Simulation summary

DFT-HSE06 gives Rb substituting for Cs in CsScTl2Cl6 in R3 (1 in 4) a calculated largest E_g near the Fermi energy of 4.721 eV and a calculated energy gap between occupied and unoccupied states of 4.721 eV.
DFT-HSE06 predicts that rhombohedral GaAl6P7 in R3 has a calculated largest E_g near the Fermi energy of 2.298 eV and a calculated energy gap between occupied and unoccupied states of 2.298 eV.
DFT (LDA) predicts that the (110) surface of LaSc5Zn4 in P4/mmm (9.4 Å film) (remark: doubtful: it includes the strain energy of another functional's geometry) has a surface energy of 1.36 J/m².
PBEsol+DMFT predicts that a Ti_Sn center (site 2 of 4) in trigonal HfSn4S2Se8 in P3m1 (1 out of 12) has a long-time d-shell moment in the paramagnet (maximum over sites) of 0.000 Bohr magnetons and a largest instantaneous d-shell moment m_inst of 1.372 Bohr magnetons.